Calculated properties

| crystal | space group | case | functional | formation energy per atom [eV per atom] |
|---|---|---|---|---|
| CmAs | Fm-3m | - | r²SCAN | -1.6 |
| NbRaO<sub>3</sub> | Amm2 | NSP calculation | r²SCAN+rVV10 | -3.1 |
| Zr<sub>4</sub>Sc<sub>11</sub>SrN<sub>16</sub> | I4/mmm | - | r²SCAN | -2.0 |
| HoPd2Sn | Fm-3m | - | r²SCAN | -0.9 |
| Na<sub>3</sub>TeF | Pm-3m | - | r²SCAN+rVV10 | -1.9 |
| GaLaSb<sub>2</sub> | Cmcm | - | r²SCAN+rVV10 | -0.8 |
| Ru<sub>2</sub>TiO<sub>6</sub> | Cmmm | - | r²SCAN | -1.9 |
| Na3GaSiO5 | Pna21 | - | r²SCAN | -2.3 |
| RhAlBr<sub>2</sub>Cl<sub>4</sub> | P-1 | - | r²SCAN+rVV10 | -1.2 |
| Zr<sub>2</sub>Si<sub>2</sub>SbTe | P2<sub>1</sub>/m | - | r²SCAN | -0.7 |
| Pt<sub>5</sub>IrNi<sub>2</sub>Si<sub>8</sub> | Cm | NSP calculation | r²SCAN | -0.7 |
| PtMo<sub>2</sub>W<sub>6</sub>Ta<sub>8</sub>C<sub>8</sub>N<sub>7</sub> | P-6m2 | - | r²SCAN | -0.7 |